DFT results

LDA on r2SCAN+rVV10 geometries run on free-standing (011) slab of polar orthorhombic (Pca21) Hf0.5Zr0.5O2 with 8 cation layers, polar axis c, Hf and Zr in alternate planes, with 1 × (3 O replaced by 2 N) on each face per 37 Å² cell (remark: not checked against measurements; includes the effect of the field from its faces' net charge) finished: surface excess energy per unit area, averaged over the top and bottom surfaces and referenced to the crystal and free NH3 and H2O at 0 K = 3.662 J/m², E − E_ref (ref.: bulk monoclinic P21/c with isolated NH3 and H2O at 0 K) = 1114.2 meV per cation
PBEsol on r2SCAN+rVV10 geometries run on a free-standing (111) film of 5 cation layers cut from polar orthorhombic (Pca21) ZrO2, polar axis c, with 2 × (O replaced by NH) on each face per 46 Å² cell (remark: not checked against measurements; includes the effect of the field from its faces' net charge) finished: surface excess energy per unit area, averaged over the top and bottom surfaces and referenced to the crystal and free NH3 and H2O at 0 K = 1.933 J/m², E − E_ref (ref.: bulk monoclinic P21/c with isolated NH3 and H2O at 0 K) = 604.3 meV per cation, substitution energy relative to the clean slab, per O replaced by NH, with NH3 as reactant and H2O as by-product (negative if exothermic) = 0.916 eV
r2SCAN+rVV10 run on free-standing (101) slab of polar orthorhombic (Pca21) HfO2 with 8 cation layers, polar axis [001], clean surfaces, cell relaxed in plane, unrelaxed areas, surfaces named by the polarization before relaxation (remark: not checked against measurements; the film left that phase as it relaxed, and what it became depends on the search) finished: slab energy in excess of the bulk crystal divided by the total area of both surfaces = 1.527 J/m², energy with respect to the bulk monoclinic (P21/c) phase = 478.3 meV per cation, vacuum level difference between the polar faces (positive minus negative) = -0.01 eV